Computed values

When CdZnC4N4S4 (I-4) (-1.2% uniaxial strain along [001]) is calculated with PBEsol (remark: doubtful), the electron effective mass is 2.53 m_e.